Calculated properties

CdHgSeTe in R3m, #160 by Stillinger-Weber (force field) (remark: without LO-TO splitting) → maximum zone-center phonon frequency (no LO-TO splitting) 223 cm⁻¹
VFe$_3$PtNi in Pmm2, #25, under 2.5 GPa by r²SCAN (remark: doubtful) → magnetic moment 1.15 μB per atom
cubic Laves phase HfW$_2$ by r2SCAN-L → N(E) within ~0.2 eV of E$_F$ 0.394 states/eV per atom
Co$_5$Ge$_2$Si$_3$ in P2/m, #10 by MACE-MPA-0 (machine-learned potential) → Voigt–Reuss–Hill shear modulus 41.80 GPa, modulus of elasticity (Hill average) 117.3 GPa, ν (Hill average) 0.403, polycrystalline longitudinal sound velocity 5.727 km/s, transverse wave speed c$_T$ in a polycrystalline solid 2.308 km/s, Debye temperature Θ$_D$ from the average sound velocity 348.9 K
NbWS$_2$Se$_2$ in P$\bar{3}$m1, #164 by rVV10 → calculated energy gap 0.00 eV
Pb$_5$Si$_{10}$C in P3m1, #156 by HSE (remark: doubtful: it includes the strain energy of another functional's geometry) → heat of formation 0.45 eV/atom
Mg3Zn3Se4Te2 in P3m1, on the lattice of Mg3Cd3Se4Te2 by GGA-PBEsol → Debye temperature Θ$_D$ from the average sound velocity 228.4 K
Cs$_2$TaI$_6$ in P$\bar{3}$m1, #164 by MS-PBEl (remark: doubtful: it relaxed to a cell whose proportions differ from the given one's by over 8%) → N(E) within ~0.2 eV of E$_F$ 1.334 states/eV per atom